DFT results

Task: estimate the LDA result for NaLiSc2Se4 (I-4).
Answer: mean electron mass 1.58 electron masses

Q: What does TASK give for Cd2SnSeS3 (Cm)?
A: The mean electron mass is 0.34 electron masses.

Task: estimate the r2SCAN result for SrZrRhAl (F-43m).
Answer: mean electron mass 0.25 electron masses

Task: estimate the r2SCAN+SOC result for Ag2Pb2Se3 (C2/m) (remark: doubtful: the gap is so narrow that the bands may be inverted).
Answer: mean electron mass 0.20 electron masses

Q: What does r2SCAN give for KSr2SbO (P4/mmm)?
A: The mean electron mass is 0.19 electron masses.

Q: What does PBEsol give for LaGaSe2 (R-3m)?
A: The mean electron mass is 0.61 electron masses.

Q: What does OFR2 give for Be2Zn2STe3 (Pm)?
A: The mean electron mass is 0.21 electron masses.

Task: estimate the r2SCAN result for Na2YBiTe2Se2 (P2/m) (remark: doubtful).
Answer: mean electron mass 0.23 electron masses

Q: What does mBJ give for NaSr2LaSe4 (P2/m)?
A: The mean electron mass is 0.93 electron masses.

Task: estimate the r2SCAN+D3(BJ) result for AlGaSSe2 (R3m).
Answer: mean electron mass 0.36 electron masses

Q: What does PBEsol give for RbCsIn2Se4 (P-6m2)?
A: The mean electron mass is 0.14 electron masses.

Task: estimate the r2SCAN result for Al2Hf2O7 (C2/m).
Answer: mean electron mass 0.60 electron masses

Q: What does PBEsol+D3(BJ) give for BeMg3TeS3 (R3m)?
A: The mean electron mass is 0.31 electron masses.

Q: What does r2SCAN give for cesium niobate (CsNbO3) (P4mm) (remark: doubtful)?
A: The mean electron mass is 0.53 electron masses.

Task: estimate the PBEsol result for Ca2BN2H (R-3m).
Answer: mean electron mass 1.55 electron masses

Q: What does TASK give for Mg2Ga2Se3Te2 (P-3m1)?
A: The mean electron mass is 0.30 electron masses.